First-principles data

formula; space group; case; functional; remark; total magnetic moment per atom [μB/atom]
CrAg3S4; P-43m; -; HSE06; -; 0.25
MoPt3; Pm-3m; same cell size and shape as CrPt3; TM; -; 0.44
FeCo2Pb; Fm-3m; same cell size and shape as FeCo2Ge; TM; -; 1.32
V2Co3Al; P4/mmm; -; HSE12s; -; 0.86
Mn3GaN; P4/mmm; -; r2SCAN; not the ground state; 0.00
LaMnSbO6; P312; -3% biaxial strain in the (10-10) plane, other dimensions held; PBEsol; -; 0.33
TiCo2Ni; P4/mmm; -; AM05; -; 0.40
Ag2Rh3Zn; P4/mmm; -; r2SCAN; -; 0.32
WFe2Ni; P4/mmm; -; TASK; doubtful; 0.56
Gd2Ir3Ga; R-3m; -; r2SCAN; -; 2.37
NiMoO3; R-3; -; HSE06; doubtful: the run may have ended in a false, metastable or unconverged electronic or spin state; 0.20
Li3GdAs2; P-3m1; -; WC; -; 1.17